DFT results

Formula  Case  Theory  Remark  Result
CF3COOH on H-terminated Si0.5Ge0.5(100)-(2×1), with one H per dimer atom  undissociated, 0.82 molecules/nm²  rev-vdW-DF2//r2SCAN+rVV10  not checked against measurements; one random arrangement of the alloy; at best metastable, as a reacted form is lower in r2SCAN+rVV10  adsorption energy (negative if bound) -0.32 eV
RuCp2 adsorbed on amorphous InGaZnO4 with 6.9 OH per nm²  coverage 0.86 per nm², intact  r2SCAN+rVV10  not checked against measurements; one small patch, and a learned potential made the glass; the surface is metastable, as it has a lower form  adsorption energy (negative if bound) -0.99 eV
SiMe4 adsorbed on a free monolayer of MoS2  undissociated, 0.72 molecules/nm²  r2SCAN+rVV10  not checked against measurements  adsorption energy (negative if bound) -0.34 eV
Co(CO)3(NO) on a β-Si3N4(0001) substrate with NH2 and NH areal densities of 6.0 and 6.0 nm⁻², respectively  undissociated, 0.67 molecules/nm²  HSE06-D3//r2SCAN+rVV10  not checked against measurements  adsorption energy (negative if bound) -0.45 eV
BuPO3H2 adsorbed on 4H-SiC(0001), with one OH on each top Si atom  undissociated, 0.56 molecules/nm²  rev-vdW-DF2//r2SCAN+rVV10  not checked against measurements; an idealized termination  adsorption energy (negative if bound) -0.96 eV
atomic H adsorbed on GaN(0001), with OH on three in four of the top Ga atoms and H2O on the rest  coverage 0.95 per nm²  RPBE-D3//r2SCAN+rVV10  not checked against measurements; a self-trapped state could be lower; the gap nearly closes, so it's sensitive to the cell and method; distant slab atoms move, so it may depend on the cell's size; the slab has an unscreened polarization field; the surface is metastable, as it has a lower form  adsorption energy (negative if bound) -1.61 eV; E_ad referenced to 0.5 H2 0.68 eV
ClF3 adsorbate on the (010) face of fluorinated β-Ga2O3, 2.9 terminal F/nm² and 8.7 bridging F/nm²  undissociated, 0.73 molecules/nm²  RPBE-D3//r2SCAN+rVV10  not checked against measurements; the surface is metastable, as it has a lower form  adsorption energy (negative if bound) -0.88 eV
atomic H adsorbed on dried amorphous SiO2, with strained, exposed Si and 1.4 free OH per nm²  0.69/nm² coverage  ωB97M-V//r2SCAN+rVV10  the same calculation in r2SCAN+rVV10 missed its lab check; one small patch, and a learned potential made the glass; the surface is metastable, as it has a lower form; a bond of the surface opens  adsorption energy (negative if bound) -1.32 eV; E_ad referenced to 0.5 H2 1.03 eV
NH3 adsorbate on a bare m-ZrO2(001) slab  undissociated, 0.93 molecules/nm²  ωB97M-V//r2SCAN+rVV10  the surface is metastable, as it has a lower form  adsorption energy (negative if bound) -1.53 eV
cyclic CH2CH2CH2CHCH adsorbed on the Si-terminated HfSi(210) surface (lattice parameters b < c < a)  -  r2SCAN+rVV10//rev-vdW-DF2  the same calculation in rev-vdW-DF2 missed its lab check  adsorption energy E_ads (negative = bound) -1.02 eV; E_form using CH4 gas and H2 gas as references 4.41 eV
SiH3(NiPr2) adsorbed on bare α-Al2O3(0001)  coverage 0.73 per nm², intact  RPBE-D3//r2SCAN+rVV10  not checked against measurements; at best metastable, as a reacted form is lower in r2SCAN+rVV10  adsorption energy (negative if bound) -1.85 eV
tricarbonyl(1,3-cyclohexadiene)ruthenium adsorbed on amorphous Si2N2O with 1.7 NH2, 3.4 OH and 3.4 NH per nm²  undissociated, 0.85 molecules/nm²  HSE06-D3//r2SCAN+rVV10  not checked against measurements; one small patch, and a learned potential made the glass; the surface is metastable, as it has a lower form  adsorption energy (negative if bound) -0.89 eV